{"compound": "ZnS", "space_group": "P3m1", "system": "holes", "method": "r2SCAN+SOC", "maximum PF/τ at 300 K with a Seebeck coefficient of at least 100 μV/K in magnitude [×10¹⁰ W/(m K² s)]": 8.4}
{"compound": "W2MoSe4S2", "space_group": "P3m1", "system": "holes", "method": "HSE06+SOC", "largest ratio of power factor to scattering time at 300 K [×10¹⁰ W/(m K² s)]": 2.7, "largest ratio of power factor to scattering time at 600 K [×10¹⁰ W/(m K² s)]": 7.8, "largest ratio of power factor to scattering time at 900 K [×10¹⁰ W/(m K² s)]": 17}
{"compound": "Li2In2SiS6", "space_group": "Cc", "system": "holes", "method": "HSE06+SOC", "largest ratio of power factor to scattering time at 600 K [×10¹⁰ W/(m K² s)]": 22, "largest ratio of power factor to scattering time at 900 K [×10¹⁰ W/(m K² s)]": 30}
{"compound": "Y2O4", "space_group": "C2/m, no. 12", "system": "n-type carriers", "method": "HSE06+SOC", "largest ratio of power factor to scattering time at 300 K [×10¹⁰ W/(m K² s)]": 19, "largest ratio of power factor to scattering time at 600 K [×10¹⁰ W/(m K² s)]": 46, "largest ratio of power factor to scattering time at 900 K [×10¹⁰ W/(m K² s)]": 63}
{"compound": "La3YSc4O12", "space_group": "Pm", "system": "holes", "method": "r2SCAN+SOC", "largest ratio of power factor to scattering time at 900 K [×10¹⁰ W/(m K² s)]": 22}
{"compound": "ScBa3Te5", "space_group": "P63/mcm, no. 193", "system": "positive charge carriers (holes)", "method": "HSE06+SOC", "largest ratio of power factor to scattering time at 600 K [×10¹⁰ W/(m K² s)]": 0.053, "largest ratio of power factor to scattering time at 900 K [×10¹⁰ W/(m K² s)]": 0.13}
{"compound": "calciotantite (Ta4CaO11)", "system": "n-type carriers", "method": "HSE06+SOC", "largest ratio of power factor to scattering time at 300 K [×10¹⁰ W/(m K² s)]": 10}
{"compound": "MoW2S6", "space_group": "P3m1, no. 156", "system": "positive charge carriers (holes)", "method": "r2SCAN+SOC", "remark": "The undoped crystal's own electrons and holes change the coefficient by 10 μV/K or more up to 10¹⁸ per cm³ at 900 K, and the second set's often at heavier doping and lower temperature too. Those values hang on the gap, and on giving electrons and holes the same relaxation time. r2SCAN usually makes a gap too narrow. HSE06 gives these bands a gap of 1.35 eV", "largest ratio of power factor to scattering time at 300 K [×10¹⁰ W/(m K² s)]": 4.8, "largest ratio of power factor to scattering time at 600 K [×10¹⁰ W/(m K² s)]": 13, "largest ratio of power factor to scattering time at 900 K [×10¹⁰ W/(m K² s)]": 23}